First-principles data

DFT (PBEsol) gives trigonal Ni<sub>2</sub>Ag<sub>2</sub>In<sub>5</sub>Bi (#156) (at 1 gigapascals) an average volume per atom of 20.3 A^3/atom.